Crystal & Space group & Functional & Lowest optical phonon at the zone centre (negative if imaginary) [cm⁻¹] \\
\hline
ZnIrCu$_2$ & P4/mmm & HSE & 140.3 \\